Calculated properties

PET-MAD-S 1.6 (machine-learned potential) run on chalcopyrite ZnSiP2 (space group I-42d) finished: lowest optical-branch frequency at the BZ center (negative for an imaginary mode) = 106.7 1/cm
r²SCAN run on monoclinic vanadium tantalum germanide VTaGe4 (space group C2/m), at 20 gigapascals finished: lowest optical-branch frequency at the BZ center (negative for an imaginary mode) = 160.1 1/cm
HISS run on hexagonal barium zinc germanide BaZnGe (space group P6_3/mmc) finished: lowest optical-branch frequency at the BZ center (negative for an imaginary mode) = 66.92 1/cm
HSE run on Ti3Mo2 (space group R-3m), +1% biaxial strain in the (0001) plane finished: lowest optical-branch frequency at the BZ center (negative for an imaginary mode) = 134.2 1/cm
r²SCAN run on orthorhombic intermetallic Ir2Ru (space group Immm) finished: lowest optical-branch frequency at the BZ center (negative for an imaginary mode) = 129.4 1/cm, EPC constant λ = 0.505, mean free path of electrons at room temperature = 6.872 nm
MACE-MPA-0 (machine-learned potential) run on Heusler Co2FeSi, under uniaxial strain of -3.6% in the [001] direction, other dimensions fixed finished: lowest optical-branch frequency at the BZ center (negative for an imaginary mode) = 218.1 1/cm
HSE run on rhombohedral calcium cadmium zinc telluride CaCd2Zn2Te5 (space group R3m), under uniaxial strain of +0.75% in the [0001] direction finished: lowest optical-branch frequency at the BZ center (negative for an imaginary mode) = 14.54 1/cm
r²SCAN run on rhombohedral In3Al4P4As3 (space group R3m) finished: lowest optical-branch frequency at the BZ center (negative for an imaginary mode) = 31.97 1/cm